C$_{24}$H$_{38}$Br$_2$NiO$_2$P$_2$ (P$\bar{1}$, #2); HSE06; calculated E$_g$ 3.60 eV